DFT results

wurtzite GaN in P63mc, Be on Ga's site next to a vacancy of Ga, charge -2, spin 1, about C1 symmetry, nucleus: N with 1 Be at 1.76 Å and 2 Ga at 1.92 to 1.93 Å, with the most spin; r2SCAN on HSE06 geometries (remark: in a test radical the isotropic part was over 25% off the all-electron value); ¹⁴N isotropic hyperfine coupling constant: 28.6 MHz; axial part b of the ¹⁴N hyperfine interaction (A∥ = a<sub>iso</sub> + 2b): 19.3 MHz
wurtzite AlN in P63mc, Co on Al's site, charge -1, spin 3/2, about C3v symmetry, nucleus: N with 4 Al at 1.89 to 1.90 Å, 3.09 Å from the atom with the most spin; PBEsol on HSE06 geometries; ¹⁴N isotropic hyperfine coupling constant: 0.96 MHz; axial part b of the ¹⁴N hyperfine interaction (A∥ = a<sub>iso</sub> + 2b): 0.32 MHz; C<sub>Q</sub>(¹⁴N): -0.03 MHz; spin-up minus spin-down electron count in the atom's Voronoi cell: 0.013 electrons
cubic BN (boron nitride) in F-43m, cubic, H–C defect pair (H<sub>i</sub>–C<sub>B</sub>), charge -1, spin 1/2, about Cs symmetry, nucleus: N with 3 B at 1.48 to 1.49 Å, 1.96 Å from the atom with the most spin; r2SCAN on HSE06 geometries (remark: this charge is never the stable one; in a test radical the isotropic part was over 25% off the all-electron value); ¹⁴N isotropic hyperfine coupling constant: 81.7 MHz; axial part b of the ¹⁴N hyperfine interaction (A∥ = a<sub>iso</sub> + 2b): 14.1 MHz